Formula	Space group	System	Theory	Remark	Result	measured
ordered In0.375Al0.625N	Cm	neutral missing N atom (site 1 of 8), supercell of 48 atoms	PBEsol	-	calculated maximum gap around the Fermi energy 1.980 eV; calculated energy separation between the highest filled and lowest empty states 0.000 eV	-
ordered Hg0.5Zn0.5Te	P2	Ga dopant on a Zn site (site 2 of 2), on 1 of 6 sublattice sites	HSE06	-	calculated maximum gap around the Fermi energy 0.611 eV; calculated energy separation between the highest filled and lowest empty states 0.000 eV	-
alpha-P3N5	C2/c	C dopant on a N site (site 2 of 3), on 1 of 20 sublattice sites	r2SCAN0	doubtful	calculated maximum gap around the Fermi energy 3.364 eV	P3N5 (amorphous): optical gap 5.1 eV (film, approximate value)
CoAl2S4	I41/amd	As substituting for S, 1 in 16	CAM-B3LYP	not the ground state	calculated maximum gap around the Fermi energy 0.972 eV; calculated energy separation between the highest filled and lowest empty states 0.000 eV; net spin magnetisation per cell 11 μ_B; highest spin moment of any atom 2.567 μ_B	-
Al5Ga2P5As2	Cm	-	MN12-SX	-	calculated maximum gap around the Fermi energy 2.052 eV; calculated energy separation between the highest filled and lowest empty states 2.052 eV	-
Ruddlesden-Popper ZrBa2O4	I4/mmm	-	GW (G₀W₀@r2SCAN)	-	calculated maximum gap around the Fermi energy 4.644 eV; calculated energy separation between the highest filled and lowest empty states 4.644 eV	-
Zn5Mg2O7	R-3m	-	TASK	-	calculated maximum gap around the Fermi energy 3.272 eV; calculated energy separation between the highest filled and lowest empty states 3.272 eV	-
tetragonal zircon VBiO4	I41/amd	Ni dopant on a Bi site, on 1 of 8 sublattice sites	RS-DDH	doubtful	calculated maximum gap around the Fermi energy 1.524 eV	-